DFT results

Formula  Space group  System  Method  Remark  Result  lab value
Nb8Co  I4/mmm  (100) surface, 9.6 Å film  hybrid DFT (HSE06)  -  computed bandgap 0.00 eV  -
Ta3Sn  Pm-3n  Ca substituting for Sn, 1 in 8  DFT (r2SCAN)  -  substitution energy 3.81 eV  -
IrPt<sub>7</sub>  Fm-3m, #225  neutral iridium antisite on the platinum site (IrPt) (next to 2 Ir and 10 Pt), supercell size: 32 atoms  optB88-vdW  -  density of states N(E) averaged over approximately E<sub>F</sub> ± 0.4 eV 1.474 states/eV per atom  -
Cs3KRb2S6  Imm2  -  MACE-MPA-0 (machine-learned potential)  -  atomic volume 40.6 A^3/atom  -
Cu<sub>3</sub>AsS<sub>4</sub>  P-43m, #215  copper-site palladium (PdCu), x_Pd = 8.33%  HISS  -  density of states N(E) averaged over approximately E<sub>F</sub> ± 0.4 eV 0.091 states/eV per atom  -
Mg<sub>12</sub>In<sub>3</sub>Bi  P4/mmm, #123  neutral carbon at an interstitial site (C<sub>i</sub>), supercell size: 32 atoms  DFT (r2SCAN)  doubtful  density of states N(E) averaged over approximately E<sub>F</sub> ± 0.4 eV 0.362 states/eV per atom  -
RaBe<sub>2</sub>P<sub>2</sub> (1 0 0)  I4/mmm, #139  5.6 Å thick layer  HISS  -  ionization potential 4.24 eV  -
HfTiPd<sub>4</sub>  Cmmm, #65  -  LAK  doubtful: it includes the strain energy of another functional's geometry  E<sub>f</sub> -0.60 eV atom⁻¹  -
UMoC<sub>2</sub> (0 0 1)  Pnma, #62  11.0 Å thick layer  r2SCAN+SOC  -  computed bandgap 0.00 eV  -
WNiP  P31m, #157  phosphorus-site carbon (CP) (3-fold site), substitution level 1/9  DFT (PBEsol)  -  substitution energy 2.61 eV  -
2H-NbS<sub>2</sub>  -  sulfur-site germanium (GeS), substitution level 1/16  hybrid DFT (HSE06)  doubtful: it includes the strain energy of another functional's geometry  substitution energy 1.70 eV  -
Ni<sub>5</sub>GeSi  P4/mmm, #123  neutral germanium vacancy (VGe), vs. pure elements, 28 atoms/cell  PET-OMat-S (machine-learned potential)  -  formation energy E<sub>f</sub> 3.17 eV  -
PtPd5  C2/m  (010) surface, 12.4 Å film  optB86b-vdW  -  work function Φ 5.15 eV  -
HfZrCS  P-6m2, #187  carbon-site fluorine (FC), substitution level 1/8  DFT (r2SCAN)  doubtful: a label or description may not fit the structure that was computed  avg. dopant–NN distance (6 neighbors) 2.457 angstrom  -
AgInSe<sub>2</sub> (11-20)  R3m, #160  4.3 Å thick layer  DFT (r2SCAN)  -  computed smallest valence-to-conduction band gap at the same k-point 2.293 eV  bulk AgInSe2 (chalcopyrite, I-42d): band gap 1.24 eV (300 K)
Ca2Pd2Ag  Immm  (100) surface, 8.9 Å film  DFT-LDA  -  computed bandgap 0.00 eV  -